Simulation summary

Q: What does r²SCAN+rVV10 on rescaled rev-vdW-DF2 geometries give for H in place of one Si atom 1.5 Å below the Si-terminated CoSi2(111) surface (H sits at the side of the vacancy, whose formation is included) (remark: the same calculation in rev-vdW-DF2 missed its lab check on pure metals; the thin clean slab is slightly more stable with its upper planes slid; metastable, as the impurity lies lower away from the site)?
A: The substitution energy (H taken from gaseous ½ H2, Si returned to solid Si) is 2.41 eV and the energy of the impurity at this site relative to the same kind of site 6.1 Å deep (negative means more stable here) is 0.08 eV.

Q: What does rev-vdW-DF2 give for Pt in place of one Pd atom 2.3 Å below the Pd(111) surface (remark: this method missed its lab check on pure metals)?
A: The substitutional formation energy E_form (Pt supplied by solid platinum, Pd removed to solid palladium) is -0.06 eV and the energy of the impurity at this site relative to the same kind of site 4.5 Å deep (negative means more stable here) is 0.04 eV.

Q: What does RPBE on rescaled rev-vdW-DF2 geometries give for Zn in place of one Ru atom 0.7 Å below the Ru(10-10) surface (remark: the same calculation in rev-vdW-DF2 missed its lab check on pure metals)?
A: The substitutional formation energy E_form (Zn supplied by solid zinc, Ru removed to solid ruthenium) is -0.46 eV and the energy of the impurity at this site relative to the same kind of site 4.6 Å deep (negative means more stable here) is -0.93 eV.

Q: What does r²SCAN+rVV10 on rescaled rev-vdW-DF2 geometries give for the δ-Ni2Si(100) slab in which one Ni atom 0.7 Å below the Ni-terminated surface is replaced by Ti (axes b < a < c) (remark: the same calculation in rev-vdW-DF2 missed its lab check on pure metals; the clean slab may be magnetic; a host atom moved far off its site)?
A: The Ti-for-Ni substitutional energy E_subst (reference states: pure solid Ti, pure ferromagnetic solid Ni) is 0.51 eV.

Q: What does RPBE on rescaled rev-vdW-DF2 geometries give for Mo in place of one N atom in the top plane of the TiN(100) surface (Mo relaxes off the site) (remark: the same calculation in rev-vdW-DF2 missed its lab check on pure metals)?
A: The substitution energy (Mo taken from solid Mo, N returned to gaseous NH3 minus 3/2 H2) is 4.43 eV and the energy of the impurity at this site relative to the same kind of site 4.3 Å deep (negative means more stable here) is -4.59 eV.

Task: estimate the rev-vdW-DF2 result for the Cl_Mo defect 4.1 Å beneath the Si-terminated (110) surface of Mo3Si (remark: this method missed its lab check on pure metals).
Answer: substitution energy of Cl for Mo (Cl referenced to gas-phase HCl minus ½ H2, Mo to solid Mo) 4.09 eV

Task: estimate the RPBE on rescaled rev-vdW-DF2 geometries result for copper replacing one host atom in the outermost plane of the molybdenum (100) surface (remark: the same calculation in rev-vdW-DF2 missed its lab check on pure metals; run without spin, though it may be magnetic).
Answer: substitutional formation energy E_form (Cu supplied by solid copper, Mo removed to solid molybdenum) -0.61 eV and energy of the impurity at this site relative to the same kind of site 4.6 Å deep (negative means more stable here) -1.88 eV

Q: What does rev-vdW-DF2 give for the Al_Si defect 0.6 Å beneath the Co/Si-terminated (100) surface of CoSi (remark: this method missed its lab check on pure metals; the clean slab may be magnetic)?
A: The substitutional formation energy E_form (Al supplied by solid aluminum, Si removed to solid silicon) is 0.06 eV.

Task: estimate the RPBE on rescaled rev-vdW-DF2 geometries result for a substitutional F impurity at a lattice site 1.8 Å beneath the (100) surface of Cu (remark: the same calculation in rev-vdW-DF2 missed its lab check on pure metals; metastable, as the impurity lies over 1 eV lower away from the site).
Answer: substitution energy of F for Cu (F referenced to gas-phase HF minus ½ H2, Cu to solid Cu) 2.09 eV and energy of the impurity at this site relative to the same kind of site 5.4 Å deep (negative means more stable here) -0.01 eV

Task: estimate the BEEF-vdW on rescaled rev-vdW-DF2 geometries result for the P_Pt defect 4.0 Å beneath the Si-terminated (011) surface of PtSi (axes b < a < c) (remark: the same calculation in rev-vdW-DF2 missed its lab check on pure metals).
Answer: ΔE for host + PH3(g) → host with P in place of one Pt + 3/2 H2(g) + Pt(s) 2.37 eV

Task: estimate the BEEF-vdW on rescaled rev-vdW-DF2 geometries result for the P_Si defect 2.5 Å beneath the Ni/Si-terminated (111) surface of NiSi (axes b < a < c) (remark: the same calculation in rev-vdW-DF2 missed its lab check on pure metals).
Answer: ΔE for host + PH3(g) → host with P in place of one Si + 3/2 H2(g) + Si(s) -0.04 eV and energy of the impurity at this site relative to the same kind of site 4.9 Å deep (negative means more stable here) -0.06 eV

Q: What does rev-vdW-DF2 give for a substitutional Cu impurity at a lattice site 4.6 Å beneath the (100) surface of W (remark: this method missed its lab check on pure metals)?
A: The substitutional formation energy E_form (Cu supplied by solid copper, W removed to solid tungsten) is 1.65 eV.

Q: What does rev-vdW-DF2 give for the I_Ni defect 2.1 Å beneath the Al/Ni-terminated (110) surface of NiAl (remark: this method missed its lab check on pure metals; metastable, as a structure with a displaced host atom lies over 1 eV lower)?
A: The formation energy of substitutional I on the Ni site, with μ_I from gas-phase HI − ½ H2 and μ_Ni from ferromagnetic bulk Ni is 4.72 eV and the energy of the impurity at this site relative to the same kind of site 4.2 Å deep (negative means more stable here) is -1.22 eV.

Task: estimate the BEEF-vdW on rescaled rev-vdW-DF2 geometries result for substitutional C at the Si site 1.4 Å below the Si-terminated (011) surface of MnP-type RhSi (axes b < a < c, C relaxes off the site) (remark: the same calculation in rev-vdW-DF2 missed its lab check on pure metals).
Answer: E_sub (C from CH4(g) − 2 H2(g), Si to Si(s)) 4.65 eV and energy of the impurity at this site relative to the same kind of site 4.2 Å deep (negative means more stable here) -0.40 eV

Task: estimate the rev-vdW-DF2 result for a single Pd-for-Al substitution 4.9 Å under the mixed Al–Sc termination of Al3Sc(111) (remark: this method missed its lab check on pure metals).
Answer: substitutional formation energy E_form (Pd supplied by solid palladium, Al removed to solid aluminum) -0.89 eV

Q: What does RPBE on rescaled rev-vdW-DF2 geometries give for a single Sn_Ir defect on a site 2.2 Å under the stepped (211) surface of Ir (remark: the same calculation in rev-vdW-DF2 missed its lab check on pure metals)?
A: The substitution energy referenced to solid α-Sn and solid Ir is 0.48 eV and the energy of the impurity at this site relative to the same kind of site 4.6 Å deep (negative means more stable here) is -0.41 eV.

Task: estimate the RPBE on r²SCAN geometries result for Ru_Ta substitutional defect in amorphous Ta50N32O18 (mean over sites) (remark: not checked against measurements; a learned potential made the glass).
Answer: E_sub (vs. bulk Ru and bulk Ta) 0.96 eV

Task: estimate the BEEF-vdW on rescaled rev-vdW-DF2 geometries result for As in place of one Al atom 4.7 Å below the Al-terminated θ-CuAl2(001) surface (remark: the same calculation in rev-vdW-DF2 missed its lab check on pure metals).
Answer: ΔE for host + AsH3(g) → host with As in place of one Al + 3/2 H2(g) + Al(s) -0.11 eV

Task: estimate the rev-vdW-DF2 result for substitutional F on one Si site 4.4 Å below the Si-terminated (112) surface of tetragonal WSi2 (remark: this method missed its lab check on pure metals).
Answer: substitution energy of F for Si (F referenced to gas-phase HF minus ½ H2, Si to solid Si) 3.33 eV

Task: estimate the BEEF-vdW on rescaled rev-vdW-DF2 geometries result for a single Si_Al defect 1.1 Å beneath the Al-terminated Al3Ta(110) surface (remark: the same calculation in rev-vdW-DF2 missed its lab check on pure metals).
Answer: substitutional formation energy E_form (Si supplied by solid silicon, Al removed to solid aluminum) 0.16 eV and energy of the impurity at this site relative to the same kind of site 4.0 Å deep (negative means more stable here) 0.01 eV

Task: estimate the r²SCAN+rVV10 on rescaled rev-vdW-DF2 geometries result for the Ni_Co defect 2.1 Å beneath the Al/Co-terminated (110) surface of CoAl (remark: the same calculation in rev-vdW-DF2 missed its lab check on pure metals; the slab may have a lower magnetic state).
Answer: substitution energy (Ni taken from ferromagnetic solid Ni, Co returned to ferromagnetic solid Co) -0.33 eV and energy of the impurity at this site relative to the same kind of site 4.1 Å deep (negative means more stable here) -0.21 eV

Q: What does RPBE on r²SCAN geometries give for Ir_Ti substitutional defect in amorphous Ti38B25N37 (mean over sites) (remark: not checked against measurements; a learned potential made the glass)?
A: The E_sub (vs. bulk Ir and bulk Ti) is 2.86 eV.

Q: What does BEEF-vdW on rescaled rev-vdW-DF2 geometries give for iodine incorporated substitutionally at one lattice site 4.0 Å into ferromagnetic nickel from its (111) surface (remark: the same calculation in rev-vdW-DF2 missed its lab check on pure metals)?
A: The formation energy of substitutional I on the Ni site, with μ_I from gas-phase HI − ½ H2 and μ_Ni from ferromagnetic bulk Ni is 2.35 eV.

Q: What does BEEF-vdW on rescaled rev-vdW-DF2 geometries give for Ge substituting for one Mo atom at a depth of 2.4 Å in Si-terminated hexagonal MoSi2(10-11) (remark: the same calculation in rev-vdW-DF2 missed its lab check on pure metals; metastable, as a structure with a displaced host atom lies over 1 eV lower)?
A: The substitutional formation energy E_form (Ge supplied by solid germanium, Mo removed to solid molybdenum) is 3.85 eV and the energy of the impurity at this site relative to the same kind of site 4.6 Å deep (negative means more stable here) is -0.89 eV.

Task: estimate the r²SCAN+rVV10 on rescaled rev-vdW-DF2 geometries result for the Ge_Rh defect 2.3 Å beneath the Al/Rh-terminated (110) surface of RhAl (remark: the same calculation in rev-vdW-DF2 missed its lab check on pure metals; metastable, as a structure with a displaced host atom lies lower).
Answer: substitutional formation energy E_form (Ge supplied by solid germanium, Rh removed to solid rhodium) 3.08 eV and energy of the impurity at this site relative to the same kind of site 4.3 Å deep (negative means more stable here) -0.90 eV

Q: What does RPBE on rescaled rev-vdW-DF2 geometries give for Al in place of one Ni atom 3.8 Å below the Si-terminated NiSi2(111) surface (remark: the same calculation in rev-vdW-DF2 missed its lab check on pure metals; metastable, as a structure with a displaced host atom lies lower)?
A: The Al-for-Ni substitutional energy E_subst (reference states: pure solid Al, pure ferromagnetic solid Ni) is 2.76 eV.

Q: What does r²SCAN+rVV10 on rescaled rev-vdW-DF2 geometries give for Al in place of one Ti atom 5.1 Å below the Si/Ti-terminated Ti5Si3(0001) surface (remark: the same calculation in rev-vdW-DF2 missed its lab check on pure metals; the slab may have a lower magnetic state; run without spin, though it may be magnetic)?
A: The substitutional formation energy E_form (Al supplied by solid aluminum, Ti removed to solid titanium) is 1.39 eV.

Task: estimate the r²SCAN+rVV10 on rescaled rev-vdW-DF2 geometries result for a substitutional Ta impurity at a lattice site 4.3 Å beneath the (111) surface of Rh (remark: the same calculation in rev-vdW-DF2 missed its lab check on pure metals; the slab may have a lower magnetic state).
Answer: substitutional formation energy E_form (Ta supplied by solid tantalum, Rh removed to solid rhodium) -2.18 eV

Task: estimate the BEEF-vdW on rescaled rev-vdW-DF2 geometries result for B in place of one Si atom in the top plane of the Si-terminated ZrSi2(021) surface (axes c < a < b) (remark: the same calculation in rev-vdW-DF2 missed its lab check on pure metals).
Answer: ΔE for host + BH3(g) → host with B in place of one Si + 3/2 H2(g) + Si(s) 0.30 eV and energy of the impurity at this site relative to the same kind of site 5.6 Å deep (negative means more stable here) 0.63 eV

Task: estimate the PBEsol on r²SCAN geometries result for In_W substitutional defect in amorphous WN (mean over sites) (remark: not checked against measurements; a learned potential made the glass).
Answer: E_sub (vs. bulk In and bulk W) 2.33 eV

Task: estimate the PBEsol on r²SCAN geometries result for Ag_Ta substitutional defect in amorphous Ta50C25N25 (mean over sites) (remark: not checked against measurements; a learned potential made the glass).
Answer: E_sub (vs. bulk Ag and bulk Ta) 2.93 eV

Q: What does RPBE on rescaled rev-vdW-DF2 geometries give for Ga_Ru in RuSi(110) (CsCl type, Ru/Si termination, depth 0.2 Å) (remark: the same calculation in rev-vdW-DF2 missed its lab check on pure metals)?
A: The ΔE for host + GaH3(g) → host with Ga in place of one Ru + 3/2 H2(g) + Ru(s) is -0.01 eV and the energy of the impurity at this site relative to the same kind of site 4.2 Å deep (negative means more stable here) is -2.04 eV.